DFT results

Crystal & Space group & Theory & Remark & Magnetic moment [μB/atom] \\
\hline
Co13Ni10B6 & Fm-3m & DFT-PBEsol & - & 0.61 \\
Fe13Si2 & P-1 & DFT-r2SCAN & - & 2.17 \\
VRe2Mn & Fm-3m & DFT-r2SCAN & - & 0.56 \\
La2PdS5 & P21 & r2SCAN+rVV10 & - & 0.00 \\
orthorhombic NiSe2 & - & DFT-r2SCAN & - & 0.00 \\
Cu3Zn2O5 & P2/m & DFT-r2SCAN & the magnetic order is undecided & 0.10 \\
Nb4Fe2Ge & Cmmm & DFT-PBEsol & the magnetic order is undecided & 0.33 \\
TmSc3O6 & P-1 & DFT-r2SCAN & 4f moments left out & 0.00 \\
TiTa3N6 & P-6m2 & DFT-r2SCAN & - & 0.00 \\
LiYVO4 & Pnma & r2SCAN+U & - & 0.00 \\
NiRuTaO6 & Pmmm & r2SCAN+U & - & 0.00 \\
LaSc2N3 & P3 & DFT-r2SCAN & - & 0.00 \\
Ba6CeO8 & Fm-3m & DFT-HSE06 & - & 0.00 \\
ZrSnSiO6 & P2/c & DFT-r2SCAN & - & 0.00 \\
ThCo3 & R-3m & DFT-r2SCAN & the magnetic order is undecided & 0.83 \\
Cr3BS6 & R-3 & r2SCAN+rVV10 & - & 0.00 \\